Simulation summary

Compound, Space group, Case, Functional, Remark, Result
LiLa₂AuO₂Te₂, "P-4m2, tetragonal", -, hybrid DFT (HSE06), -, calculated band-gap energy 2.02 eV
Ca₂In, "P-62m, hexagonal", in the Sr₂In lattice, DFT-PBEsol, -, K0 12 GPa
TaNbVO₆, "Cm, monoclinic", 120° spin spiral, DFT-PBEsol, -, total magnetic moment per atom 0.00 μ_B/atom
YNiAl4Sn2, R-3m, -, hybrid DFT (HSE06), -, V/N 20.9 Å³/atom
aluminum vanadate, "I4₁/amd, tetragonal", -, PET-MAD-S 1.6+D3(BJ) (machine-learned potential), -, V/N 10.8 Å³/atom
CoAg, R-3m, at 2 GPa, DFT (LDA), -, orbital magnetic moment μL of the most magnetic species 0.092 Bohr magnetons
Nb₆FeRh, "Pm-3, cubic", -, hybrid DFT (HSE06), -, V/N 16.3 Å³/atom
WPtS₂Se₂, "Pm, monoclinic", -, OFR2, -, calculated band-gap energy 0.00 eV
MoFeIrGe, "R3m, rhombohedral", -, optB88-vdW, -, total magnetic moment per atom 0.00 μ_B/atom
C₂₀H₈S₂, "P2₁/c, monoclinic", at 4.5 GPa, rVV10, -, CBM effective mass 2.63 m₀
barium aluminum tantalate, "Fm-3m, cubic", -, vdW-DF3-opt1, -, hole effective mass (harmonic mean over directions) 1.188 m₀
RuIn₂, "I4/mcm, tetragonal", in the RuSn₂ lattice, DFT (r2SCAN), -, mean nearest-neighbour (NN) spacing 2.692 Å; mean In-site bond distance (CN = 15) 3.301 Å
lithium superoxide, "Fm-3m, cubic", -, RPA@r2SCAN, -, relative energy E_rel (reference: Pnnm structure) 932.0 meV/atom
silicon diselenide, "P-3m1, trigonal", uniaxially strained by -3% along [11-20], HSE06+D3, -, calculated minimum direct energy gap 1.895 eV; total energy per atom referenced to zero strain 10.79 meV/atom; uniaxial stress σ (positive in tension) -5.536 GPa
SbInF₆, "R-3, rhombohedral", -, DFT (r2SCAN), -, unit cell dimension a 5.392 Å; unit-cell edge length c 15.24 Å; crystallographic density Dx 4.553 g/cm^3; mean nearest-neighbour (NN) spacing 2.103 Å; min. F–1NN distance 2.090 Å; distance from fluorine to the furthest atom in its first coordination sphere 2.190 Å
V₉Mo₄, "R-3m, rhombohedral", -, hybrid DFT (HSE06), -, mean density of states in a window of roughly ±0.4 eV centred on EF 0.581 states/eV per atom
Cr₈Co, "I4/mmm, tetragonal", -, MACE-MPA-0 (machine-learned potential), -, c44 99.81 GPa; Poisson's ratio (Hill) 0.246; polycrystalline longitudinal sound velocity 6.537 km/s; aggregate shear-wave velocity VS 3.796 km/s; Debye characteristic temperature from elastic data 553.1 K
Ti₃MoRu₃Co, "P4mm, tetragonal", -, BLYP, -, mean density of states in a window of roughly ±0.2 eV centred on EF 0.989 states/eV per atom
lanthanum yttrium oxide, "P-6m2, hexagonal", +1.6% biaxial (0001) strain at constant perpendicular cell length, hybrid DFT (HSE06), -, CBM effective mass 0.52 m₀
W₂Mo₂CrN₅, "P3m1, trigonal", uniaxially strained by +1.5% along [0001], DFT (r2SCAN), -, mean density of states in a window of roughly ±0.2 eV centred on EF 0.662 states/eV per atom; total energy per atom referenced to zero strain 4.632 meV/atom; uniaxial stress σ (positive in tension) 9.883 GPa
BaLaAuTe₃, "Cmcm, orthorhombic", -, DFT-PBEsol, -, V/N 32.4 Å³/atom
Pd₂AuNiSn₄, "P-3m1, trigonal", -, MACE-MPA-0 (machine-learned potential), -, K0 87 GPa
GeHBr₃, "P6₃, hexagonal", -, HSE06+D3(BJ), -, calculated band-gap energy 4.70 eV
Hg₅Al₂, "C2/c, monoclinic", -, DFT-PBEsol, -, enthalpy of formation 0.04 eV per atom
chalcopyrite cadmium silicon arsenide, -, uniaxially strained by +1% along [001], PET-OMAD-S (machine-learned potential), -, total energy per atom referenced to zero strain 0.407 meV/atom; uniaxial stress σ (positive in tension) 0.536 GPa
In4B2P5As, P3m1, -, SevenNet-0+D3(BJ) (machine-learned potential), -, enthalpy of formation 0.15 eV per atom
LiNiO6I, P312, -, PET-OMAD-S (machine-learned potential), -, K0 69 GPa
C₆H₁₂N₂PdS₄, "P-1, triclinic", at 4.5 GPa, r2SCAN+rVV10, -, calculated minimum direct energy gap 2.489 eV
ZrCr₂SiC₄, "P3m1, trigonal", -, DFT (r2SCAN), -, V/N 11.5 Å³/atom
PNO₂F₆, "C2/m, monoclinic", biaxially strained by +2% in the (001) plane, r2SCAN+D3(BJ), -, average in-plane stress (tensile positive) 0.731 GPa
Cs2InCrI6, Fm-3m, -, DFT (r2SCAN), not the ground state, V/N 43.2 Å³/atom
C₂HgN₂Se₂, "C2/m, monoclinic", -, r2SCAN+D3(BJ), -, enthalpy of formation 0.34 eV per atom